Crystal, Space group, Case, Method, Remark, Result
gas-phase reaction AlH2F → AlH + HF, -, -, optB88-vdW//PBE0-D3(BJ), the same calculation in ωB97M-V missed its lab check on main-group barriers, Eyring activation enthalpy at 298 K (single step) 304.0 kJ/mol
4H-SiC, P63mc, "Al_Si-O_i, polytype: 4H, site: Si (k), charge: 0, electron spin: 1/2, symmetry: ~Cs", HSE06, -, total spin-up minus spin-down population of the Al atoms 0.01 electrons; total spin-up minus spin-down population of the C atoms 0.84 electrons; total spin-up minus spin-down population of the O atoms 0.08 electrons; total spin-up minus spin-down population of the Si atoms 0.06 electrons
"amorphous Si36N22C28H54 (SiCN:H, [H] = 39 at.%)", -, "reaction Si-N + H2 → Si-H + H-N of one molecule with one Si-N bond, at one 1.79 Å bond picked for a low transition state, with the attacked Si bonded to 1 N and 3 C, and the leaving N to 3 Si at angles of 106° and 115° to the bond, at the transition state", r2SCAN+rVV10, the glass is a bond-switching model; other bonds change too; the highest of 2 saddles, d(Si–N) between the attacked and leaving atoms 1.96 Å; Si···H separation of the attacked centre and the guest molecule's attacking atom 2.31 Å; interatomic distance between the reacting molecule's attacking H and the migrating H 1.64 Å; distance d(N–H) between the leaving and transferred atoms 1.04 Å
Ti(C6H6)2/γ-TiAl(110) (Al-terminated), -, -, RPBE//rev-vdW-DF2, the same calculation in rev-vdW-DF2 missed its lab check, adsorption energy (negative values indicate binding) 0.14 eV; formation energy referenced to solid Ti and gas-phase CH4 and H2 14.59 eV